{"compound": "RuAl2", "space_group": "I4/mmm", "system": "(001) surface, 16.8 Å film", "method": "revTPSS", "work function [eV]": 3.06}